Computed values

## Al27.2B9.1Si3.1O60.6 glass
r²SCAN with HSE06's shift results
remark: a learned potential made the glass
computed Tauc gap: 6.124 eV
refractive index at 633 nm: 1.621

## GeTeSe glass (atomic ratio Ge:Te:Se = 14:11:75)
r²SCAN with HSE06's shift results
remark: a learned potential made the glass; this method failed a lab check: Tauc gap, between like materials
computed Tauc gap: 1.421 eV

## Si15.5Ca14.7B9.6O60.2 glass
r²SCAN with HSE06's shift results
remark: a learned potential made the glass
computed Tauc gap: 6.698 eV
refractive index at 633 nm: 1.612

## GeAsSe glass (atomic ratio Ge:As:Se = 15:29:56)
r²SCAN with HSE06's shift results
remark: a learned potential made the glass; this method failed a lab check: Tauc gap, between like materials
computed Tauc gap: 1.612 eV